Simulation summary

Q: What does Stillinger-Weber (force field) give for Cd2Zn2S3Se [P3m1]?
A: The single-crystal elastic constant C44 is 31.05 GPa.